{"formula": "SiTe3", "sg": "Pnma", "xc": "r2SCAN+rVV10", "volume [Å³/atom]": 33.3}
{"formula": "La2Os2Cl", "sg": "P63/mmc", "xc": "r2SCAN+rVV10", "resistivity times mean free path along worst axis [×10⁻¹⁶ Ω m²]": 146}
{"formula": "K2IF", "sg": "P4/nmm", "xc": "r2SCAN+rVV10", "volume [Å³/atom]": 30.1}
{"formula": "Cd3TeSe2", "sg": "Fdd2", "xc": "r2SCAN+rVV10", "elastic constant (C11) [GPa]": 72.9, "elastic constant (C12) [GPa]": 31.7, "elastic constant (C13) [GPa]": 44.6, "elastic constant (C22) [GPa]": 73.2, "elastic constant (C23) [GPa]": 44.6, "elastic constant (C33) [GPa]": 60.5}
{"formula": "TaNi15Ge4", "sg": "P4/mmm", "xc": "DFT-r2SCAN", "mean Bader basin volume (Ta) [Å³]": 12.0, "mean Bader basin volume (Ni) [Å³]": 10.8, "mean Bader basin volume (Ge) [Å³]": 12.5}
{"formula": "UO2(H2PO2)2·H2O", "sg": "P21/c", "xc": "r2SCAN+rVV10", "volume [Å³/atom]": 11.7}
{"formula": "NiCrTe2", "sg": "P21/c", "xc": "r2SCAN+rVV10", "quadrupole coupling size (Cr) [MHz]": 4.54, "highest NQR line (Cr) [MHz]": 2.36}
{"formula": "TiV2C2", "sg": "Immm", "xc": "DFT-r2SCAN", "states at the Fermi level per eV per atom of its element (Ti 3d)": 0.39, "states at the Fermi level per eV per atom of its element (V 3d)": 0.63, "states at the Fermi level per eV per atom of its element (C 2p)": 0.044}
{"formula": "TiPd5Cu2", "sg": "I4/mmm", "xc": "DFT-r2SCAN", "colour CIELAB (L*)": 86, "colour CIELAB (a*)": 0.00, "colour CIELAB (b*)": 0.00, "colour CIELAB (C*)": 0.00}
{"formula": "ZrNiSi", "sg": "P21/m", "xc": "DFT-r2SCAN", "plasma frequency [eV]": 1.55, "rms Fermi velocity [×10⁵ m/s]": 2.04, "resistivity times mean free path [×10⁻¹⁶ Ω m²]": 44.6, "lowest plasma frequency [eV]": 1.07, "highest plasma frequency [eV]": 2.06, "resistivity times mean free path along best axis [×10⁻¹⁶ Ω m²]": 27.8}
{"formula": "KLiIrCl6", "sg": "P-31c", "xc": "r2SCAN+rVV10 shifted to the HSE06 gap", "refractive index at long wavelengths": 2.13, "electronic permittivity": 4.56, "refractive index at 589 nm": 1.71, "birefringence at long wavelengths": 0.301, "birefringence at 589 nm": 0.375, "onset of direct absorption at 1 per μm [eV]": 1.29}
{"formula": "Zr6BAs2", "sg": "P-62m", "xc": "DFT-r2SCAN", "interband ε2 (0.5 eV)": 34, "interband ε2 (0.75 eV)": 31, "interband ε2 (1 eV)": 27, "interband ε2 (1.25 eV)": 32, "interband ε2 (1.5 eV)": 35, "interband ε2 (2 eV)": 25}
{"formula": "Sr2Pt4AlGe3", "sg": "P-4m2", "xc": "DFT-r2SCAN", "colour CIELAB (L*)": 81, "colour CIELAB (a*)": -1, "colour CIELAB (b*)": 9, "colour CIELAB (C*)": 9}
{"formula": "VMn", "sg": "Pm-3m", "xc": "DFT-r2SCAN", "elastic constant (C11) [GPa]": 198, "elastic constant (C12) [GPa]": 35.3, "elastic constant (C44) [GPa]": 83.6}
{"formula": "CoAuSe2", "sg": "R-3m", "xc": "DFT-r2SCAN", "shear modulus [GPa]": 35.5, "Young's modulus [GPa]": 94.6, "Poisson ratio": 0.33, "density [g/cm³]": 8.71, "hydrostatic bulk modulus [GPa]": 86.9, "universal anisotropy index": 3.0}
{"formula": "La3Zn2Sn2", "sg": "Immm", "xc": "DFT-r2SCAN", "states at Fermi level with spin-orbit coupling [per eV per atom]": 0.56}